First-principles data

Formula  Symmetry  System  Theory  Remark  Result
Ag  Fm-3m  Ni on Ag's site  RPBE  the same calculation in PBEsol missed its lab check  relaxation volume -8.2 Å³; slope of the formation energy with tensile biaxial strain in the (111) plane 44 meV/%; slope of the formation energy with tensile strain under uniaxial stress along [100] 6 meV/%
orthorhombic Al2Ca3Ge2  Immm  r2SCAN-optimized geometry with lattice parameters a < b < c  r2SCAN + spin-orbit coupling  -  mean Fermi velocity 5.33 ×10⁵ m/s
P at the Σ3 (111)[1-10] symmetric tilt grain boundary in bcc Mo  -  with 1.45 solute atoms per square nanometre  RPBE  the same calculation in r2SCAN missed its lab check  segregation energy from its most stable site in bulk Mo (negative if bound) (most stable site) -1.64 eV
isolated Mg⁰–Ga⁰ atom pair  -  zero of energy at infinitely separated atoms, lowest electronic state obtained  scalar-relativistic Hartree-Fock  not checked against measurements  interaction energy (0.2 Å apart) 7115.0 eV; interaction energy (0.25 Å apart) 4522.4 eV; interaction energy (0.3 Å apart) 2959.0 eV; interaction energy (0.35 Å apart) 2008.4 eV; interaction energy (0.4 Å apart) 1404.4 eV; interaction energy (0.45 Å apart) 1008.4 eV
clean (100) surface of TiN  -  reaction [C2H3O2]* + Ru(tmm)(CO)3 → [C2H3O2]Ru(tmm)(CO)2* + CO (Ru(tmm)(CO)3 = tricarbonyl(trimethylenemethane)ruthenium) at a full inhibitor layer of acetic acid (bound by AcOH → C2H3O2* + ½ H2; 5.6 per nm²), cell footprint 1.78 nm², gas pressure set to 10 Pa  transition-state theory on optB88-vdW//r2SCAN+rVV10  not checked against measurements; from a constrained structure, not a true saddle; the final products' energy is unknown; with estimated vibrations  log10 of the net rate per site in s⁻¹, ignoring competing reactions (150 °C) -44.9; log10 of the net rate per site in s⁻¹, ignoring competing reactions (250 °C) -36.7; log10 of the net rate per site in s⁻¹, ignoring competing reactions (350 °C) -31.2
hexagonal palladium silicide  P-62m  unsupported nanowire of diameter 0.56 nm with its axis along [0001], made, 6 atoms per unit cell, composition Pd4Si2  PBEsol + non-self-consistent spin-orbit coupling on rescaled r2SCAN geometries  partly reconstructed from the ideal cut  density of states at the Fermi level 0.745 states/(eV atom)
amorphous oxide with a metal composition of In:Ga:Zn = 1:3:2  -  O atom (neighbours Ga at 1.85 Å (which has 4 O), Ga at 1.99 Å (4 O), Zn at 1.99 Å (4 O), In at 2.37 Å (5 O); 2.45 Å from the defect) at an O vacancy (charge 0; the missing O was bonded to 2 In and 1 Ga; nearest metals In at 1.6 Å, Ga at 1.9 Å, In at 2.0 Å, Ga at 3.2 Å and Ga at 3.2 Å), convolved with a 1 eV broadening function, energies calibrated on the observed peak of ZnO  r2SCAN with half a core hole  such values missed their lab check; a learned potential made the glass  onset of the O K-edge absorption (where the cross-section reaches 0.25 Mb) 531.48 eV; centroid of the O K-edge absorption (over 528 to 548 eV) 538.74 eV; peak energy of the O K-edge absorption (1st of 2 peaks) 536.5 eV; peak energy of the O K-edge absorption (2nd of 2 peaks) 545.2 eV
a-InZnO (In:Zn = 1:5)  -  O atom (bonded to 1 In and 3 Zn; to 2 In and 3 Zn without the defect; 3.09 Å from the defect) at an O vacancy (charge 0; the missing O was bonded to 3 In; nearest metals In at 1.8 Å, In at 1.9 Å, In at 2.3 Å, Zn at 3.1 Å and Zn at 3.2 Å)  HSE06 on r2SCAN geometries  such values missed their lab check; a learned potential made the glass  quadrupole coupling C_Q of ¹⁷O 4.03 MHz
one extra H2O molecule (intact or dissociated into two OH groups) in amorphous In-Ga-Zn-O (In:Ga:Zn = 5:1:3)  -  mean over sites beside voids, Fermi level at the conduction band minimum, against water vapour  HSE06 (relaxed in HSE06)  a learned potential made the glass; not checked against measurements, and a related check on crystals missed; without dispersion  formation energy (charge 0, as two hydroxyls) -1.02 eV; formation energy (charge 0, as a whole molecule) -0.14 eV
low-cristobalite SiO2(101) with 4.9 single silanol groups per square nanometre  -  reaction O-HfCl3* + H2O → O-HfCl2(OH)* + HCl (co-reactant's ligand exchange; following O-H* + HfCl4 → O-HfCl3* + HCl; the grafted Hf is bonded to one O and one OH of the surface), slab model with a 1.63 nm² lateral cell  transition-state theory on RPBE//r2SCAN+rVV10  r2SCAN+rVV10 missed its lab check on barriers; the products lie above the transition state  log10 of the rate constant of crossing the barrier in s⁻¹ (from the adsorbed state, 400 °C) 8.0
hydrogen-passivated (2×1) reconstruction of the silicon (001) surface, outside the reaction site  -  reaction GeH3* → GeH* + H2(g) (elimination from an adsorbed fragment; the group's H leaves with one of its own H atoms) at the two atoms of one dimer (Ge-GeH3 and Ge-H), slab model with a 2.36 nm² lateral cell  ωB97M-V//r2SCAN+rVV10  not checked against measurements  reaction energy (to the separated products) 1.44 eV; reaction energy (to the adsorbed products, before desorption) 1.34 eV; desorption energy of the gaseous product 0.10 eV
the reaction CHNC(CH3)NC* → CNC(CH3)NC* + H* on Ni(111)  -  -  rev-vdW-DF2  not checked against measurements  reaction energy (each species adsorbed separately) -0.72 eV